Calculated properties

We ran DFT-LDA on trigonal MnSiSb₂ (space group P3m1) (+1.5% biaxial strain in the (0001) plane) and found that its out-of-plane strain normal to (0001) is -1.050 %.
When ZrMoN2 (space group P-6m2) (+1% biaxial strain in the (0001) plane) is calculated with DFT (PBEsol), the out-of-plane strain normal to (0001) is -0.476 %.
When NiAs-type MoN (space group P63/mmc) (-2% biaxial strain in the (0001) plane) is calculated with DFT (PBEsol), the out-of-plane strain normal to (0001) is 1.095 %.
We ran DFT (PBEsol) on Ge5Si3C2 (space group R3m) (+3% biaxial strain in the (0001) plane) and found that its out-of-plane strain normal to (0001) is -1.258 %.
When trigonal HfTi₄Se₁₀ (space group P3̄m1) (+1.5% biaxial strain in the (0001) plane) is calculated with PBE+D3(BJ), the out-of-plane strain normal to (0001) is -0.727 %.
When ZrTiN2 (space group P3m1) (+1% biaxial strain in the (0001) plane) is calculated with DFT-LDA, the out-of-plane strain normal to (0001) is -0.879 %.
We ran PBE+D3(BJ) on kochkarite (PbBi₄Te₇) (space group P3̄m1) (+1.5% biaxial strain in the (0001) plane) and found that its out-of-plane strain normal to (0001) is -1.637 %.
We ran DFT (PBE) on rhombohedral SnGe₇ (space group R3) (+3.6% biaxial strain in the (0001) plane) and found that its out-of-plane strain normal to (0001) is -3.289 %.
When rhombohedral MgBi₂TiO₆ (space group R3̄) (-3% biaxial strain in the (0001) plane) is calculated with DFT (PBEsol), the out-of-plane strain normal to (0001) is 1.746 %.
When trigonal VPtSSe₃ (space group P3m1) (-1.6% biaxial strain in the (0001) plane) is calculated with PBE+D3(BJ), the out-of-plane strain normal to (0001) is 2.194 %.
When rhombohedral SnGe (space group R3̄m) (+1% biaxial strain in the (0001) plane) is calculated with r2SCAN meta-GGA, the out-of-plane strain normal to (0001) is -0.520 %.
When trigonal Hg₂SSe (space group P3m1) (-1.5% biaxial strain in the (0001) plane) is calculated with DFT (PBE), the out-of-plane strain normal to (0001) is 1.258 %.
We ran DFT (PBE) on rhombohedral Ge₃Si₃N₈ (space group R3) (+0.5% biaxial strain in the (0001) plane) and found that its out-of-plane strain normal to (0001) is -0.231 %.
When trigonal SnSiGe₂ (space group P3m1) (-0.8% biaxial strain in the (0001) plane) is calculated with DFT (PBE), the out-of-plane strain normal to (0001) is 0.312 %.
When rhombohedral GeSb₂S₄ (space group R3̄m) (+0.5% biaxial strain in the (0001) plane) is calculated with r²SCAN+rVV10, the out-of-plane strain normal to (0001) is -0.433 %.
We ran DFT (PBEsol) on trigonal Ag₂InSn (space group P3m1) (+1.6% biaxial strain in the (0001) plane) and found that its out-of-plane strain normal to (0001) is -1.630 %.
When trigonal MgZn₃S₄ (space group P3m1) (+2% biaxial strain in the (0001) plane) is calculated with DFT (PBEsol), the out-of-plane strain normal to (0001) is -1.357 %.
When SnSi4Ge5 (space group R3m) (-0.75% biaxial strain in the (0001) plane) is calculated with DFT (PBEsol), the out-of-plane strain normal to (0001) is 0.359 %.
We ran DFT (PBEsol) on rhombohedral Cd₂PI (space group R3m) (+0.75% biaxial strain in the (0001) plane) and found that its out-of-plane strain normal to (0001) is -0.473 %.
We ran PBE+D3(BJ) on trigonal HfZrSnS₆ (space group P3m1) (+1.5% biaxial strain in the (0001) plane) and found that its out-of-plane strain normal to (0001) is -0.780 %.
When rhombohedral TiHf₃C₃N (space group R3m) (+2% biaxial strain in the (0001) plane) is calculated with DFT (PBE), the out-of-plane strain normal to (0001) is -0.965 %.
We ran DFT (PBE) on trigonal Cd₈SSe₄Te₃ (space group P3m1) (-0.5% biaxial strain in the (0001) plane) and found that its out-of-plane strain normal to (0001) is 0.418 %.
When trigonal Ge₂SbScTe₅ (space group P3m1) (+3.6% biaxial strain in the (0001) plane) is calculated with rVV10, the out-of-plane strain normal to (0001) is -2.923 %.
We ran DFT (PBEsol) on Ba3IrMn2O9 (space group R3m) (-4.5% biaxial strain in the (0001) plane) and found that its out-of-plane strain normal to (0001) is 2.591 %.
When A7 Sb (-1% biaxial strain in the (0001) plane) is calculated with DFT (PBEsol), the out-of-plane strain normal to (0001) is 1.094 %.
We ran DFT (PBE) on 4H-SiC (space group P63mc) (-1.2% biaxial strain in the (0001) plane) and found that its out-of-plane strain normal to (0001) is 0.234 %.
When rhombohedral RuCo₃Si₄ (space group R3) (-2% biaxial strain in the (0001) plane) is calculated with DFT (PBEsol), the out-of-plane strain normal to (0001) is 1.697 %.
We ran PBE+D3(BJ) on trigonal In₃GaSe₂S₂ (space group P3m1) (-1.5% biaxial strain in the (0001) plane) and found that its out-of-plane strain normal to (0001) is 0.921 %.
We ran DFT (PBE) on rhombohedral InGaP₂ (space group R3m) (+2% biaxial strain in the (0001) plane) and found that its out-of-plane strain normal to (0001) is -0.904 %.
When trigonal ZrHf₂C₂Si (space group P3m1) (-3.6% biaxial strain in the (0001) plane) is calculated with DFT (PBEsol), the out-of-plane strain normal to (0001) is 2.771 %.
We ran DFT (PBEsol) on FePO3 (space group R3m) (-0.5% biaxial strain in the (0001) plane) and found that its out-of-plane strain normal to (0001) is 0.527 %.
We ran rev-vdW-DF2 on trigonal CrSe₂ (space group P3̄m1) (+1.5% biaxial strain in the (0001) plane) and found that its out-of-plane strain normal to (0001) is -1.232 %.